First-principles data

| compound | case | method | remark | core-level C 1s binding-energy shift (relative to C bonded to 3 C in gaseous benzaldehyde) [eV] |
|---|---|---|---|---|
| α-cristobalite SiO2(101) surface with 4.9 single silanol groups per nm² | C atom (in a molecule with no bond to the surface; bonded to 3 C) of intact adsorbed benzaldehyde, surface concentration Γ = 0.61 nm⁻² | PBEsol ΔSCF on r2SCAN+rVV10 geometries | not checked against measurements | 0.00 |